Simulation summary

With ωB97M-V//ωB97X-D3(BJ), we obtain for gaseous ReCl (name: rhenium monochloride) (remark: a ground state's spin is unsure) an electronic energy of the septet relative to the quintet of 0.16 eV.
With PBE0-D3(BJ)//ωB97X-D3(BJ), we obtain for gaseous WI⁻ (quintet, anion of: tungsten monoiodide) (remark: a ground state's spin is unsure) an electronic energy of the septet relative to the quintet of -0.15 eV.
With ωB97M-V//ωB97X-D3(BJ), we obtain for gaseous ReH2⁺ (quintet, cation of: rhenium dihydride) an electronic energy of the septet relative to the quintet of 0.40 eV.
With r²SCAN-D4//ωB97X-D3(BJ), we obtain for gaseous MoCl(NCMe)⁻ (quintet, anion of: (acetonitrile)chloromolybdenum) an electronic energy of the septet relative to the quintet of 0.53 eV.
Calculations on gaseous CrH⁻ (quintet, anion of: chromium monohydride) with B2GP-PLYP-D3(BJ)//ωB97X-D3(BJ) (remark: a ground state's spin is unsure) yield an electronic energy of the septet relative to the quintet of 0.07 eV.
Calculations on gaseous Mo(acac)⁻ (quintet, anion of: (acetylacetonato)molybdenum) with r²SCAN-D4//ωB97X-D3(BJ) (remark: a ground state's spin is unsure) yield an electronic energy of the septet relative to the quintet of 0.14 eV.
With B2GP-PLYP-D3(BJ)//ωB97X-D3(BJ), we obtain for gaseous MoEt⁻ (quintet, anion of: ethylmolybdenum) (remark: spin-contaminated) an electronic energy of the septet relative to the quintet of 0.37 eV.
With PBE0-D3(BJ)//ωB97X-D3(BJ), we obtain for gaseous MnI2⁺ (quintet, cation of: manganese diiodide) an electronic energy of the septet relative to the quintet of 0.18 eV.
With ωB97M-V//ωB97X-D3(BJ), we obtain for gaseous Mo(OH)⁻ (quintet, anion of: hydroxomolybdenum) an electronic energy of the septet relative to the quintet of 0.37 eV.
With r²SCAN-D4//ωB97X-D3(BJ), we obtain for gaseous FeOF⁺ (quintet, cation of: fluorooxoiron) (remark: a ground state's spin is unsure) an electronic energy of the septet relative to the quintet of 0.65 eV.
Calculations on gaseous MnO⁺ (quintet, cation of: manganese monoxide) with B2GP-PLYP-D3(BJ)//ωB97X-D3(BJ) yield an electronic energy of the septet relative to the quintet of 0.38 eV.